Simulation summary

rev-vdW-DF2 predicts that CH3 on Mo(110) (remark: this method missed its lab check on binding energies) has a free energy of adsorption with harmonic vibrational contributions at 200 °C and 10 Pa of -1.45 eV, a free energy of adsorption with harmonic vibrational contributions at 300 °C and 10 Pa of -1.20 eV and a free energy of adsorption with harmonic vibrational contributions at 400 °C and 10 Pa of -0.96 eV.

transition-state theory on optB88-vdW//r²SCAN+rVV10 predicts that the reaction [C2H5O]* + HfI4 → I* + [C2H5O]HfI3 at a full inhibitor layer of ethanol (bound by EtOH → C2H5O* + ½ H2; 6.7 per nm²), less one molecule per cell, on clean W(110) (1.48 nm² cell, gas at 10 Pa) (remark: not checked against measurements; a lower path may exist; from a constrained structure, not a true saddle; the reference layer relaxed to a lower form; the top may be a constrained point on the way into the layer; with estimated vibrations) has a log10 of the rate constant from the adsorbed state in s⁻¹ at 250 °C of -7.6.